HfFe₂Al (P4/mmm), P4/mmm chemical order, 67% hetero-pairs
functional: TM
remark: doubtful: it includes the strain energy of another functional's geometry
energy relative to the ordered Fm-3m structure: 43.17 meV atom⁻¹

TaTiW₂ (Pm-3m)
functional: DFT-LDA
remark: doubtful: it includes the strain energy of another functional's geometry
energy relative to the ordered Fm-3m structure: 12.57 meV atom⁻¹

MnFe₂Si (P4/mmm)
functional: PET-OMat-S (machine-learned potential)
energy relative to the ordered Fm-3m structure: 110.4 meV atom⁻¹

Ca₆SnSiO₂ (P4/mmm), P4/mmm chemical order, 67% hetero-pairs
functional: PET-OMat-S (machine-learned potential)
energy relative to the ordered Fm-3m structure: -2.491 meV atom⁻¹

Pb₂AlTaO₆ (P4/mmm), P4/mmm chemical order, 67% hetero-pairs
functional: RPA@r²SCAN
energy relative to the ordered Fm-3m structure: 40.98 meV atom⁻¹

Sr2HgGe (P4/mmm), P4/mmm order with 33% unlike pairs
functional: PBEsol+D3
remark: doubtful: it includes the strain energy of another functional's geometry
energy relative to the ordered Fm-3m structure: 90.42 meV atom⁻¹

Rh₂AgGe (P4/mmm), P4/mmm chemical order, 33% hetero-pairs
functional: SCAN+rVV10
remark: doubtful: it includes the strain energy of another functional's geometry
energy relative to the ordered Fm-3m structure: -97.53 meV atom⁻¹

K₂ZrTaN₆ (P4/mmm), P4/mmm chemical order, 67% hetero-pairs
functional: PET-MAD-S 1.6 (machine-learned potential)
energy relative to the ordered Fm-3m structure: 18.37 meV atom⁻¹

GdAg₂In (P4/mmm), P4/mmm chemical order, 67% hetero-pairs
functional: HISS
remark: doubtful: it includes the strain energy of another functional's geometry
energy relative to the ordered Fm-3m structure: 189.5 meV atom⁻¹

Sr2ScRuO6 (P4/mmm), P4/mmm order with 33% unlike pairs
functional: optPBE-vdW
remark: doubtful: it includes the strain energy of another functional's geometry
energy relative to the ordered Fm-3m structure: 106.1 meV atom⁻¹

RuCuZn₂ (P4₂/mmc)
functional: rMS-RPBEl
remark: doubtful: it includes the strain energy of another functional's geometry
energy relative to the ordered Fm-3m structure: -12.49 meV atom⁻¹

ZrCo₂Al (P4/mmm), P4/mmm chemical order, 67% hetero-pairs
functional: RPA@PBEsol
remark: doubtful: it includes the strain energy of another functional's geometry
energy relative to the ordered Fm-3m structure: 122.8 meV atom⁻¹

Ti₂MoRh (Pm-3m)
functional: DFT-LDA
remark: doubtful: it includes the strain energy of another functional's geometry
energy relative to the ordered Fm-3m structure: 6.344 meV atom⁻¹

Ba₂TiSnO₆ (P4/mmm), P4/mmm chemical order, 67% hetero-pairs
functional: BLYP+U
remark: doubtful: it includes the strain energy of another functional's geometry
energy relative to the ordered Fm-3m structure: 6.007 meV atom⁻¹

Ba2ZrGeO6 (P4/mmm), P4/mmm order with 67% unlike pairs
functional: HSE12
remark: doubtful: it includes the strain energy of another functional's geometry
energy relative to the ordered Fm-3m structure: 33.12 meV atom⁻¹

Sr2HfNiO6 (P4/mmm), P4/mmm order with 33% unlike pairs
functional: GGA-PBEsol
remark: doubtful
energy relative to the ordered Fm-3m structure: 60.62 meV atom⁻¹

K₂HfTaO₆ (P4/mmm), P4/mmm chemical order, 67% hetero-pairs
functional: SCAN+rVV10
remark: doubtful: it includes the strain energy of another functional's geometry
energy relative to the ordered Fm-3m structure: 9.385 meV atom⁻¹

ScAgIn2 (P4/mmm), P4/mmm order with 33% unlike pairs
functional: RPA@r²SCAN
remark: doubtful: the cells may differ in a second way, such as a distortion that only some of them made, so their differences needn't come from the stated change
energy relative to the ordered Fm-3m structure: -60.00 meV atom⁻¹

Ba₂TlSbO₆ (P4/mmm), P4/mmm chemical order, 33% hetero-pairs
functional: vdW-DF3-opt2
remark: doubtful: it includes the strain energy of another functional's geometry
energy relative to the ordered Fm-3m structure: 52.23 meV atom⁻¹

Sr₂HgSn (Pm-3m)
functional: LAK
remark: doubtful: it includes the strain energy of another functional's geometry
energy relative to the ordered Fm-3m structure: 81.78 meV atom⁻¹

MgPd₂Zn (P4/mmm), P4/mmm chemical order, 33% hetero-pairs
functional: SevenNet-0 (machine-learned potential)
energy relative to the ordered Fm-3m structure: -13.20 meV atom⁻¹

Cs₂LuInI₆ (P4/mmm), P4/mmm chemical order, 33% hetero-pairs
functional: r²SCANh
remark: doubtful: it includes the strain energy of another functional's geometry
energy relative to the ordered Fm-3m structure: 95.05 meV atom⁻¹

Pd₂AuTl (Pm-3m)
functional: r²SCAN
remark: doubtful
energy relative to the ordered Fm-3m structure: 38.71 meV atom⁻¹

Ir₂ZnAl (Pm-3m)
functional: WC
remark: doubtful: it includes the strain energy of another functional's geometry
energy relative to the ordered Fm-3m structure: -5.015 meV atom⁻¹